{"formula": "the product complex of the gas-phase protolysis WH3(O)F + H2 → WH4(O) + HF", "case": "singlet", "xc": "ωB97X-D3(BJ)", "interatomic distance R(W-F) for the bond cleaved during the reaction [angstrom]": 2.31, "Mayer bond order of the reaction's scissile W–F bond": 0.22, "scissile H–H bond distance [angstrom]": 2.06, "Mayer bond order of the hydrogen–hydrogen bond that breaks during the reaction": 0.00, "d(W–H) for the bond formed by the reaction [angstrom]": 1.76, "W-H Mayer bond order (bond formed by the reaction)": 0.92}
{"formula": "reaction MoCp2Cl2(g) + 6 HCHO(g) → Mo(s) + 5 C2H2(g) + 6 CO(g) + 5 H2(g) + 2 HCl(g)", "xc": "ωB97M-V with measured sublimation enthalpies", "remark": "this method missed its lab check", "reaction enthalpy at 298 K [eV]": 10.12}
{"formula": "monoclinic hafnium oxide", "case": "H–Y defect pair (H_i–Y_Hf), net magnetization 1 μB (q = +1), 0 μB (q = 0)", "xc": "DD-r2SCAN", "remark": "the host itself traps this carrier about as well", "(1+/0) charge transition level above the VBM [eV]": 0.77, "(1+/0) charge transition level below the CBM [eV]": 5.81}
{"formula": "aqueous oxidation of the Si-Si bond of SiF3-SiH3 (a silicon cluster model) by H2O2 with F⁻", "case": "3 additional explicit water molecules, 1 M preassociated etchant, stepwise oxidation", "xc": "ωB97M-V/C-PCM//B3LYP-D4", "remark": "this method missed its lab check; in ωB97M-V/SMD it lies below a neighboring minimum, so is no barrier from that side", "ΔG(isolated reactants → TS2) at 25 °C (Si-O formation and 2 H transfers in TS2) [kJ/mol]": 22.7}
{"formula": "HfZrO4", "sg": "Pc", "case": "Mg on Hf's site next to Sr on Hf's site, polar orthorhombic phase, Hf and Zr in alternate (001) planes, charge -1, spin 1/2, about C1 symmetry, nucleus: Mg with 7 O at 1.92 to 2.31 Å, part of the defect, 2.13 Å from the atom with the most spin", "xc": "DD-PBE0 on HSE06 geometries", "remark": "this charge is never the stable one", "magnesium-25 quadrupole coupling constant eQV_zz/h [MHz]": -9.50, "Voronoi spin population of the atom [electrons]": -0.004}
{"formula": "a single Sb adatom on bare Si(100), with buckled dimers (p(2×2))", "case": "unreacted with the surface", "xc": "PBEsol", "remark": "the same calculation in r2SCAN+rVV10 missed its lab check; the intact adatom is only metastable", "E_bind vs. free atom (> 0 if bound) [eV]": 3.28}
{"formula": "aqueous cleavage of the Si-Cl bond of Si(SiH3)3-Cl (a cluster model of silicon after a halogen's etch) by HO2⁻ (keeping its O-O bond)", "case": "extra explicit waters: 3, etchant: 1 M, mechanism: associative", "xc": "r2SCAN-D4/SMD//B3LYP-D4", "remark": "this method missed its lab check; no saddle was found, so a constrained structure stands in for it", "ΔG of TS1 for Si-O bond formation at 25 °C with respect to the separate reactants [kJ/mol]": 17.8}
{"formula": "short-circuited TiN(111)/Hf0.5Zr0.5O2(001)/TiN(111) capacitor with a polar Pca2_1 film and N-terminated electrodes", "case": "cation-ordered monodomain film of 8 cation layers, rocksalt TiN electrodes strained to the film lattice, sharp interfaces, P relative to cubic fluorite", "xc": "LDA on r2SCAN+rVV10 geometries", "remark": "the same calculation in r2SCAN+rVV10 missed its lab check; an electrode reconstructed; includes any change in the interface's bonding", "electron barrier change ΔΦn upon polarization switching (away from the electrode minus toward it) [eV]": -1.44}
{"formula": "ruthenium", "sg": "P6_3/mmc", "case": "pair of off-center substitutional Cl atoms on Ru sites, 96-atom supercell, Cl–Cl distance 4.21 Å, site separation 4.27 Å, no common host neighbours, both Cl coordinated by 3 Ru", "xc": "r2SCAN", "remark": "this method missed its lab check on indium's pairs in Cu and Ag; may include binding to the vacancy beside Cl", "binding energy (positive for attraction) [eV]": 0.050}
{"formula": "wurtzite GaN", "sg": "P63mc", "case": "Cd on Ga's site next to O on N's site, charge 0, atom: O with 3 Ga at 1.95 to 1.97 Å and 1 Cd at 2.28 Å, part of the defect", "xc": "r2SCAN ΔSCF", "remark": "such values missed their lab check", "O 1s BE shift referenced to the oxygen-on-nitrogen defect with charge +1 [eV]": -0.77, "initial-state contribution to the O 1s core-level shift relative to substitutional O on the N site in charge state +1 [eV]": -0.86, "final-state component of the O 1s CLS (vs. O_N with q = +1) [eV]": 0.09}
{"formula": "tausonite (strontium titanate)", "case": "substitutional Ce on the Sr site (CeSr)", "xc": "HSE06", "remark": "a further charge may be stable; not checked against measurements", "highest stable charge state [e]": 2, "lowest stable charge state q [e]": 0.00}
{"formula": "a Ga dangling bond (backed by three N) with Ge in place of the Ga near the interface of SiO2 on the polar faces of Al0.25Ga0.75N", "case": "0.5 Å into the Al0.25Ga0.75N from interface 1, the metal face, (0001), of Al0.25Ga0.75N against SiO2", "xc": "HSE06", "remark": "one site in one model", "integrated spin density in charge state -2 [μ_B]": 0.00, "nearest-neighbor distance of the Ge atom, to N, charge state -2 [angstrom]": 1.972, "IAO-based partial atomic charge on Ge at total charge -2 [e]": 0.67}
{"formula": "4H-SiC(0001) with 1 ML of OH atop the surface Si atoms", "case": "band of the O-H stretch of hydrogen-bonded OH bonded to Hf and Si (the higher in wavenumber of 2 such; one mode per cell) at the reacting site after the step O-H* + Hf(NMe2)4 → O-Hf(NMe2)3* + HNMe2, 1.0 nm² surface cell", "xc": "r2SCAN+rVV10", "remark": "an idealized termination; the product may have lower forms", "avg. bond length (stretching bonds) [angstrom]": 0.976, "Cartesian IFC between the bonded atoms in the bond direction [eV/Å²]": 43.1, "H···O hydrogen-bond length [angstrom]": 2.12}
{"formula": "rutile tin dioxide", "case": "Al–Al defect pair (AlSn–AlSn), charge -1, spin 1/2, about Cs symmetry, nucleus: Sn with 6 O at 2.04 to 2.21 Å, 2.21 Å from the atom with the most spin", "xc": "PBEsol on HSE06 geometries", "Voronoi spin population of the atom [electrons]": -0.006}
{"formula": "(101) surface of α-cristobalite SiO2 with 4.9 Q³ silanols/nm²", "case": "gain peak (mostly the O-H stretch of weakly hydrogen-bonded OH bonded to Si; the lower in wavenumber of 2 such) in the infrared difference spectrum (after less before, reacting groups only, field normal to the surface, 20 cm-1 line width) of the step In-O-H* + HfCl4 → In-O-HfCl3* + HCl (earlier: InMe3 binds at O-H and loses Me as CH4, then H2O replaces the grafted group's Me with OH, releasing CH4 (twice)), 1.6 nm² surface cell", "xc": "r2SCAN+rVV10", "remark": "such values missed their lab check in r2SCAN+rVV10; the product may have lower forms", "harmonic frequency ω [cm^-1]": 3750}
{"formula": "zinc-blende ZnS(110) with as many H2S as top-layer Zn, one in three dissociated to SH and H", "case": "reacted HfCl4 (turned into Cl4H2HfS (with H2S from the slab, on S and Zn)), surface coverage 0.82 nm⁻²", "xc": "r2SCAN on r2SCAN+rVV10 geometries", "remark": "the surface is metastable, as it has a lower form; other products may be lower", "ΔE_vac (adsorbate-covered minus adsorbate-free surface) [eV]": 0.75}
{"formula": "gaseous As(NH2)(OtBu)2⁺", "case": "doublet, cation of: aminobis(tert-butoxy)arsine", "xc": "ωB97X-D3(BJ)", "lowest Hirshfeld spin population on one tert-butoxo ligand": 0.14, "highest Hirshfeld spin population on one tert-butoxo ligand": 0.20}
{"formula": "wurtzite aluminum nitride", "sg": "P6_3mc", "case": "N–B defect pair (N_i–B_Al), charge -1, Cs symmetry, local vibrational mode: the 2nd highest of 3", "xc": "RPBE at r2SCAN's lattice", "harmonic frequency ω [cm^-1]": 964}
{"formula": "VN", "sg": "P-6m2", "case": "Cd migration by the vacancy mechanism, on V's site, paired with a vacancy of V", "xc": "PBEsol on r2SCAN geometries", "remark": "not checked against measurements; a structure wasn't relaxed in its final electronic state", "binding energy of the solute–vacancy pair (positive values mean binding) [eV]": 0.63}
{"formula": "MgO", "sg": "Fm-3m", "case": "N on O's site next to N on O's site, charge +3, C2v symmetry, local vibrational mode: the 2nd highest of 2, an asymmetric Mg-N-Mg stretch", "xc": "PBEsol at r2SCAN's lattice", "remark": "its lab check passed, but had no case like this", "harmonic frequency ω [cm^-1]": 767}
{"formula": "the aqueous conversion of [Fe(C3H4N2)2(H2O)4]²⁺ (octahedral, quintet, ligand bound by 2 ring N, protonated at ring N ×2) to [Fe(C3H4N2)2(H2O)3]²⁺ (trigonal bipyramidal, quintet, ligand bound by 2 ring N, protonated at ring N ×2)", "case": "balanced by liquid water; ligand, in any protonation state: pyrazole", "xc": "ωB97M-V/SMD//B3LYP-D4 with no outer waters", "remark": "not checked against measurements", "standard ΔG at 25 °C [kJ/mol]": 5.5}
{"formula": "the aqueous cleavage of the Si-O bond of Si(CH2Cl)(CH3)2-OSiH3 (a cluster model of a silylated oxide or low-k film) by HF2⁻", "case": "3 further explicit waters, etchant at 1 mol/L, associative path", "xc": "ωB97M-V/C-PCM//B3LYP-D4", "remark": "this method missed its lab check; in ωB97M-V/SMD it lies below a neighboring minimum, so is no barrier from that side", "ΔG(TS2, Si–O cleavage + H transfer) vs. separated reactants at 25 °C [kJ/mol]": 75.1}
{"formula": "hydrogenated amorphous silicon, with 10% H (modelled as H12Si108)", "case": "reaction Si-H + HBr → Si-Br + H2 of one molecule with one Si-H bond, at one 1.5 Å bond picked as typical, with the attacked Si bonded to H at 1.50, Si at 2.38, Si at 2.39 and Si at 2.41 Å, and the leaving H to 1 Si", "xc": "r2SCAN on r2SCAN+rVV10 geometries", "remark": "the same calculation in r2SCAN+rVV10 missed its lab check on reaction energies; a learned potential made the glass; some cells of the glass have a lower form", "reaction energy (relative to the gas-phase molecule and pristine glass, by-product in the gas phase, negative if exothermic) [eV]": 0.21}
{"formula": "theta-alumina", "case": "Si–Hf defect pair (SiAl–HfAl), charge -1, spin 1/2, on the Al site with 4 O at a mean 1.77 Å and the Al site with 6 O at a mean 1.93 Å, about Cs symmetry, nucleus: Al with 4 O at 1.76 to 1.81 Å, 2.98 Å from the atom with the most spin, mean of 2 alike", "xc": "PBEsol on HSE06 geometries", "remark": "the isotropic part lacks core polarization", "²⁷Al isotropic hyperfine coupling constant [MHz]": 80.2, "²⁷Al anisotropic hyperfine constant b (A∥ = a + 2b) [MHz]": 10.8}